Simulation summary

* VSi2 (vanadium disilicide) (P6_222), randomly placed Si vacancies, 5% of Si sites or 3.2 defects per 100 total sites, initial magnetic moments parallel: LDA on PBEsol geometries density of states at the Fermi level 0.50 states/(eV atom)